Simulation summary

amorphous InGaZnO4 cooled from the melt at 270 K/ps, In atom (bonded to 5 O; 3.66 Å from the defect) at an O vacancy holding two H (charge 0; as two H on metals; the missing O was bonded to 2 In and 2 Zn; nearest metals Zn at 1.8 Å, Zn at 2.0 Å, In at 2.2 Å, Ga at 3.4 Å and Ga at 3.5 Å) by r2SCAN meta-GGA (remark: such values missed their lab check, which had only other elements; a learned potential made the glass; includes a lasting rearrangement of the glass) → indium-115 quadrupolar coupling C_Q 188 MHz, quadrupole asymmetry parameter η 0.72